Calculated properties

Task: estimate the rVV10 result for InSe$_3$ (P1) (remark: doubtful).
Answer: hole mass (harmonic mean over directions) 0.938 m_e

Q: What does r²SCAN give for FeTeSe (Pmn2$_1$)?
A: The hole mass (harmonic mean over directions) is 0.527 m_e.

Task: estimate the r²SCAN result for NaTl$_4$Br$_3$I$_2$ (C2/m).
Answer: hole mass (harmonic mean over directions) 1.014 m_e

Task: estimate the LDA+U result for MgV$_2$O$_2$F$_8$ (C2/m) (remark: doubtful).
Answer: hole mass (harmonic mean over directions) 6.830 m_e

Q: What does optB88-vdW give for Zr$_4$Rh$_4$BiSb$_3$ (P-43m)?
A: The hole mass (harmonic mean over directions) is 0.412 m_e and the energy of mixing from ZrRhSb and ZrRhBi in the F-43m structure is 1.854 meV/atom.

Task: estimate the r²SCAN result for RbLi2AsBr6 (R-3).
Answer: hole mass (harmonic mean over directions) 2.535 m_e

Task: estimate the LDA result for Mg$_3$HfZr$_2$Ir$_3$In$_3$ (Imm2) (remark: doubtful).
Answer: hole mass (harmonic mean over directions) 0.552 m_e

Q: What does LDA (VWN) give for MgSn$_2$S$_3$ (I4/mmm)?
A: The hole mass (harmonic mean over directions) is 0.153 m_e.

Q: What does r²SCAN give for Na$_5$H$_4$F (C2/m)?
A: The hole mass (harmonic mean over directions) is 1.747 m_e.

Task: estimate the r2SCAN+D4 result for CsBeCl$_3$ (C2/m) (remark: doubtful).
Answer: hole mass (harmonic mean over directions) 4.468 m_e

Task: estimate the mBEEF result for KRb3SeTe (R3m, rhombohedral) (remark: doubtful).
Answer: hole mass (harmonic mean over directions) 3.130 m_e

Q: What does LDA give for Mg$_2$SCl$_2$ (R-3m) (remark: doubtful)?
A: The hole mass (harmonic mean over directions) is 0.653 m_e.

Q: What does r2SCAN+D3(BJ)-ATM+SOC give for Rb$_2$BaThTe$_4$ (P2/m)?
A: The hole mass (harmonic mean over directions) is 0.577 m_e.

Task: estimate the rVV10 result for Hf$_3$ZrCl$_8$ (R3m).
Answer: hole mass (harmonic mean over directions) 0.608 m_e, shear modulus (Hill average) 24.55 GPa, Young's modulus (Hill average) 61.71 GPa, elastic constant C11 142.0 GPa, elastic constant C12 26.49 GPa and elastic constant C13 14.76 GPa

Task: estimate the revTPSS result for RbTlSe (R3m).
Answer: hole mass (harmonic mean over directions) 0.922 m_e

Task: estimate the HSE06 result for AgBiSe (Pnma) (remark: doubtful: the gap is so narrow that the bands may be inverted).
Answer: hole mass (harmonic mean over directions) 0.084 m_e